r2SCAN meta-GGA gives ScHfNiCu (F-43m) a minimum Hf–Ni interatomic distance of 2.76 Å, a minimum Sc–Cu interatomic distance of 2.76 Å and a minimum Sc–Ni interatomic distance of 2.76 Å.
r2SCAN meta-GGA gives Ba2Pu2O7 (Imma) a minimum Pu–O interatomic distance of 2.02 Å and a minimum Ba–O interatomic distance of 2.56 Å.
r2SCAN+rVV10 gives C6H2N3O7Tl (P21/c) a minimum C–H interatomic distance of 1.08 Å, a minimum O–N interatomic distance of 1.23 Å, a minimum C–O interatomic distance of 1.24 Å, a nearest-neighbour C–C distance of 1.37 Å and a minimum Tl–O interatomic distance of 2.62 Å.
r2SCAN+rVV10 predicts that Rb2Ag2ZrSe3S (P1) has a minimum Zr–S interatomic distance of 2.42 Å, a minimum Zr–Se interatomic distance of 2.55 Å, a minimum Ag–S interatomic distance of 2.56 Å and a minimum Rb–S interatomic distance of 3.50 Å.
r2SCAN+U gives MnP2O7 (P21/c) a minimum P–O interatomic distance of 1.50 Å and a minimum Mn–O interatomic distance of 1.86 Å.
r2SCAN+rVV10 gives C21H17ClFN3O2 (P1) a minimum C–H interatomic distance of 1.08 Å, a minimum C–O interatomic distance of 1.22 Å, a minimum C–N interatomic distance of 1.34 Å, a nearest-neighbour N–N distance of 1.34 Å, a minimum C–F interatomic distance of 1.35 Å and a nearest-neighbour C–C distance of 1.38 Å.
r2SCAN meta-GGA predicts that RbScW2O8 (P-3m1) has a minimum W–O interatomic distance of 1.74 Å, a minimum Sc–O interatomic distance of 2.09 Å and a minimum Rb–O interatomic distance of 3.02 Å.
r2SCAN+rVV10 predicts that Ba3Sb2S7 (C2/c) has a nearest-neighbour S–S distance of 2.08 Å, a minimum Sb–S interatomic distance of 2.39 Å and a minimum Ba–S interatomic distance of 3.15 Å.
r2SCAN+rVV10 gives CsKCuCl4 (P21/m) a minimum Cu–Cl interatomic distance of 2.22 Å, a minimum K–Cl interatomic distance of 3.09 Å and a minimum Cs–Cl interatomic distance of 3.42 Å.
r2SCAN meta-GGA gives Sm2UO6 (Immm) a minimum U–O interatomic distance of 2.15 Å and a minimum Sm–O interatomic distance of 2.38 Å.
r2SCAN+rVV10 gives HgS (Pmmn) a minimum Hg–S interatomic distance of 2.50 Å.
r2SCAN meta-GGA gives Eu3AlVS7 (P63) a minimum Al–S interatomic distance of 2.22 Å, a minimum V–S interatomic distance of 2.42 Å and a minimum Eu–S interatomic distance of 2.82 Å.
r2SCAN meta-GGA gives Mg5Hf (P4/mmm) a minimum Mg–Hf interatomic distance of 3.12 Å and a nearest-neighbour Mg–Mg distance of 3.13 Å.
r2SCAN meta-GGA gives La8AgGa2 (C2/m) a minimum La–Ag interatomic distance of 3.12 Å and a minimum La–Ga interatomic distance of 3.18 Å.
r2SCAN meta-GGA predicts that CaCo2CP (Cmcm) has a minimum Co–C interatomic distance of 1.72 Å, a minimum Co–P interatomic distance of 2.26 Å and a minimum Ca–C interatomic distance of 2.52 Å.
r2SCAN+rVV10 gives SrN2I2 (C2/m) a nearest-neighbour N–N distance of 1.09 Å and a minimum Sr–I interatomic distance of 3.28 Å.
r2SCAN meta-GGA gives PrPtGa (Pnma) a minimum Pt–Ga interatomic distance of 2.64 Å and a minimum Pr–Pt interatomic distance of 3.00 Å.
r2SCAN meta-GGA predicts that SrMnGa3 (I-4m2) has a nearest-neighbour Ga–Ga distance of 2.58 Å, a minimum Mn–Ga interatomic distance of 2.62 Å and a minimum Sr–Ga interatomic distance of 3.31 Å.
r2SCAN meta-GGA predicts that AgPu4O12 (C2/m) has a minimum Pu–O interatomic distance of 1.84 Å and a minimum Ag–O interatomic distance of 2.19 Å.
r2SCAN meta-GGA predicts that ZnB3O4(OH)3 (P21/c) has a minimum H–O interatomic distance of 0.97 Å, a minimum B–O interatomic distance of 1.35 Å and a minimum Zn–O interatomic distance of 1.92 Å.
r2SCAN meta-GGA predicts that Sr2SiO4 (P21/m) has a minimum Si–O interatomic distance of 1.64 Å and a minimum Sr–O interatomic distance of 2.46 Å.
r2SCAN meta-GGA gives CaPt6B2 (P6/mmm) a minimum Pt–B interatomic distance of 2.13 Å and a minimum Ca–Pt interatomic distance of 3.09 Å.
r2SCAN+U predicts that SrCoO3 (R-3m) has a minimum Co–O interatomic distance of 1.91 Å and a minimum Sr–O interatomic distance of 2.70 Å.
r2SCAN meta-GGA gives BaLa2Mg2In2 (R-3m) a minimum Mg–In interatomic distance of 2.95 Å, a minimum La–Mg interatomic distance of 3.31 Å and a minimum Ba–In interatomic distance of 3.86 Å.